{"formula": "F adatom on Mo(321) precovered with 5.4 F atoms per nm²", "case": "A = 1.11 nm²", "xc": "rev-vdW-DF2", "Bader net charge Q_ads [e]": -0.72, "adsorbate-induced work function change [eV]": 0.01, "ω_max of the adsorbate (harmonic) [1/cm]": 373}